| crystal | space group | case | functional | E_vac − EF [eV] |
|---|---|---|---|---|
| Al2Ir2NiRu3(110) slab | P4/mmm | d_slab = 5.8 Å | DFT-HSE06 | 5.0 |